Simulation summary

- monoclinic YCI (C2/m): r2SCAN+rVV10 average interband ε2 from 800 to 2500 nm 8.5, average C_abs/V of a small sphere in water (λ = 700–1350 nm) 14.9 μm² per μm³, average C_abs/V of a small sphere in water (λ = 400–700 nm) 16.3 μm² per μm³
- Ca2PtAg (Fm-3m): DFT (r2SCAN) average interband ε2 from 800 to 2500 nm 17.5, average C_abs/V of a small sphere in water (λ = 700–1350 nm) 6.6 μm² per μm³, average C_abs/V of a small sphere in water (λ = 400–700 nm) 31.0 μm² per μm³
- Ca2NiCd (Cmcm): DFT (r2SCAN) average interband ε2 from 800 to 2500 nm 30.9, average C_abs/V of a small sphere in water (λ = 700–1350 nm) 7.4 μm² per μm³, average C_abs/V of a small sphere in water (λ = 400–700 nm) 27.5 μm² per μm³
- Na6Pd2As (P-62m): DFT (r2SCAN) average interband ε2 from 800 to 2500 nm 8.0, average C_abs/V of a small sphere in water (λ = 700–1350 nm) 4.3 μm² per μm³, average C_abs/V of a small sphere in water (λ = 400–700 nm) 32.0 μm² per μm³
- hexagonal nickel palladium arsenide (NiPdAs) (P-62m): DFT (r2SCAN) average interband ε2 from 800 to 2500 nm 26.3, average C_abs/V of a small sphere in water (λ = 700–1350 nm) 6.1 μm² per μm³, average C_abs/V of a small sphere in water (λ = 400–700 nm) 17.1 μm² per μm³
- rhombohedral Hf-Rh compound Hf3Rh4 (R-3): DFT (r2SCAN) average interband ε2 from 800 to 2500 nm 39.7, average C_abs/V of a small sphere in water (λ = 700–1350 nm) 5.0 μm² per μm³, average C_abs/V of a small sphere in water (λ = 400–700 nm) 12.6 μm² per μm³
- Chevrel phase LuMo6S8: DFT (r2SCAN) average interband ε2 from 800 to 2500 nm 2.8, average C_abs/V of a small sphere in water (λ = 700–1350 nm) 1.1 μm² per μm³, average C_abs/V of a small sphere in water (λ = 400–700 nm) 8.1 μm² per μm³
- Li2PtGa (F-43m): DFT (r2SCAN) average interband ε2 from 800 to 2500 nm 24.1, average C_abs/V of a small sphere in water (λ = 700–1350 nm) 2.2 μm² per μm³, average C_abs/V of a small sphere in water (λ = 400–700 nm) 34.0 μm² per μm³
- cubic lithium platinum germanide (Li2PtGe) (F-43m): DFT (r2SCAN) average interband ε2 from 800 to 2500 nm 17.2, average C_abs/V of a small sphere in water (λ = 700–1350 nm) 1.9 μm² per μm³, average C_abs/V of a small sphere in water (λ = 400–700 nm) 46.9 μm² per μm³